HSE06 on r2SCAN geometries predicts that an O atom (neighbours Zn at 1.90 Å (which has 4 O), Zn at 1.94 Å (4 O), Zn at 1.98 Å (4 O), In at 2.12 Å (4 O); 2.99 Å from the defect) at an O vacancy (charge +1; the missing O was bonded to 3 In; nearest metals In at 1.9 Å, In at 2.0 Å, In at 2.2 Å, Zn at 3.1 Å and In at 3.2 Å) in amorphous InGaZnO4 (a-InGaZnO4) (remark: not checked against measurements; a learned potential made the glass; it may ionize in a larger cell; this form is never the stable one in HSE06) has an isotropic component of the ¹⁷O hyperfine tensor of -72.8 MHz, a ¹⁷O hyperfine tensor eigenvalue closest to zero of -59.2 MHz, an oxygen-17 principal hyperfine parameter A of intermediate magnitude of -59.4 MHz and a ¹⁷O hyperfine tensor eigenvalue of greatest magnitude of -99.8 MHz.
HSE06 on r2SCAN geometries predicts that an O atom (neighbours Ga at 1.87 Å (which has 3 O), Ga at 1.90 Å (5 O), Zn at 1.99 Å (5 O), Zn at 2.44 Å (4 O); 2.66 Å from the defect) at an O vacancy (charge +1; the missing O was bonded to 1 Ga and 2 Zn; nearest metals Ga at 1.5 Å, Zn at 2.1 Å, Zn at 2.2 Å, Ga at 2.9 Å and Ga at 3.2 Å) in amorphous Ga-Zn-O with Ga:Zn = 1:1 (remark: not checked against measurements; a learned potential made the glass; this form is never the stable one in HSE06) has an isotropic component of the ¹⁷O hyperfine tensor of -80.0 MHz, a ¹⁷O hyperfine tensor eigenvalue closest to zero of -62.0 MHz, an oxygen-17 principal hyperfine parameter A of intermediate magnitude of -62.0 MHz and a ¹⁷O hyperfine tensor eigenvalue of greatest magnitude of -117 MHz.
HSE06 on r2SCAN geometries predicts that an O atom (neighbours Zn at 1.98 Å (which has 4 O), Zn at 1.98 Å (5 O), Ga at 2.13 Å (5 O), In at 2.24 Å (5 O); 3.35 Å from the defect) at an O vacancy (charge +1; the missing O was bonded to 1 In, 1 Ga and 1 Zn; nearest metals Ga at 1.7 Å, In at 2.0 Å, Zn at 2.5 Å, Ga at 3.2 Å and Ga at 3.5 Å) in amorphous InGaZnO_x (In/Ga/Zn molar ratio 1/4/1) (remark: not checked against measurements; a learned potential made the glass; this form is never the stable one in HSE06) has an isotropic component of the ¹⁷O hyperfine tensor of -45.7 MHz, a ¹⁷O hyperfine tensor eigenvalue closest to zero of -32.7 MHz, an oxygen-17 principal hyperfine parameter A of intermediate magnitude of -32.7 MHz and a ¹⁷O hyperfine tensor eigenvalue of greatest magnitude of -71.5 MHz.
HSE06 on r2SCAN geometries predicts that an O atom (neighbours Zn at 1.89 Å (which has 4 O), Zn at 1.90 Å (4 O), In at 2.04 Å (4 O); 3.15 Å from the defect) at an O vacancy (charge +1; the missing O was bonded to 1 In and 3 Zn; nearest metals In at 1.8 Å, Zn at 1.9 Å, Zn at 2.2 Å, Zn at 2.6 Å and Zn at 3.3 Å) in amorphous In-Zn-O with In:Zn = 1:1 (remark: not checked against measurements; a learned potential made the glass; it may ionize in a larger cell; this form is never the stable one in HSE06) has an isotropic component of the ¹⁷O hyperfine tensor of -32.3 MHz, a ¹⁷O hyperfine tensor eigenvalue closest to zero of -22.9 MHz, an oxygen-17 principal hyperfine parameter A of intermediate magnitude of -23.1 MHz and a ¹⁷O hyperfine tensor eigenvalue of greatest magnitude of -51.0 MHz.
r2SCAN gives an O atom (neighbours Ga at 1.81 Å (which has 4 O), Ga at 1.82 Å (3 O), In at 2.20 Å (6 O); 2.49 Å from the defect) at an O vacancy (charge +1; the missing O was bonded to 1 In and 2 Ga; nearest metals Ga at 1.8 Å, Ga at 1.9 Å, In at 2.7 Å, Zn at 3.4 Å and In at 3.5 Å) in amorphous InGaZnO_x (In/Ga/Zn molar ratio 1/3/2) (remark: not checked against measurements; a learned potential made the glass; this form is never the stable one in HSE06) an isotropic component of the ¹⁷O hyperfine tensor of -40.4 MHz, a ¹⁷O hyperfine tensor eigenvalue closest to zero of -29.4 MHz, an oxygen-17 principal hyperfine parameter A of intermediate magnitude of -29.6 MHz and a ¹⁷O hyperfine tensor eigenvalue of greatest magnitude of -62.2 MHz.
r2SCAN predicts that an O atom (neighbours Ga at 1.80 Å (which has 3 O), Zn at 1.87 Å (4 O), Zn at 1.91 Å (4 O); 2.91 Å from the defect) at an O vacancy (charge +1; the missing O was bonded to 2 Ga and 1 Zn; nearest metals Ga at 1.7 Å, Zn at 1.9 Å, Zn at 2.5 Å, Ga at 3.2 Å and Zn at 3.6 Å) in amorphous Ga-Zn-O with Ga:Zn = 1:2 (remark: not checked against measurements; a learned potential made the glass; this form is never the stable one in HSE06) has an isotropic component of the ¹⁷O hyperfine tensor of -37.6 MHz, a ¹⁷O hyperfine tensor eigenvalue closest to zero of -26.4 MHz, an oxygen-17 principal hyperfine parameter A of intermediate magnitude of -26.6 MHz and a ¹⁷O hyperfine tensor eigenvalue of greatest magnitude of -59.8 MHz.
LAK on r2SCAN geometries gives an O atom (neighbours Ga at 1.81 Å (which has 4 O), Zn at 1.90 Å (4 O), Zn at 1.95 Å (3 O); 2.83 Å from the defect) at an O vacancy (charge +1; the missing O was bonded to 1 Ga and 3 Zn; nearest metals Zn at 1.4 Å, Zn at 2.1 Å, Zn at 2.2 Å, Ga at 2.3 Å and Zn at 3.4 Å) in amorphous Ga-Zn-O with Ga:Zn = 1:5 (remark: not checked against measurements; a learned potential made the glass; this form is never the stable one in HSE06) an isotropic component of the ¹⁷O hyperfine tensor of -38.9 MHz, a ¹⁷O hyperfine tensor eigenvalue closest to zero of -30.8 MHz, an oxygen-17 principal hyperfine parameter A of intermediate magnitude of -30.9 MHz and a ¹⁷O hyperfine tensor eigenvalue of greatest magnitude of -55.1 MHz.
r2SCAN gives an O atom (neighbours Ga at 1.80 Å (which has 4 O), Zn at 1.92 Å (4 O), Zn at 1.97 Å (5 O); H at 2.25 Å; 2.24 Å from the defect) at an O vacancy holding two H (charge +1; as two H on metals; the missing O was bonded to 2 Ga and 2 Zn; nearest metals Ga at 2.2 Å, Zn at 2.4 Å, Ga at 2.4 Å, Zn at 2.6 Å and Ga at 3.6 Å) in amorphous Ga-Zn-O with Ga:Zn = 2:1 (remark: a learned potential made the glass; this form is never the stable one in HSE06) an isotropic component of the ¹⁷O hyperfine tensor of -41.4 MHz, a ¹⁷O hyperfine tensor eigenvalue closest to zero of -22.3 MHz, an oxygen-17 principal hyperfine parameter A of intermediate magnitude of -22.5 MHz and a ¹⁷O hyperfine tensor eigenvalue of greatest magnitude of -79.4 MHz.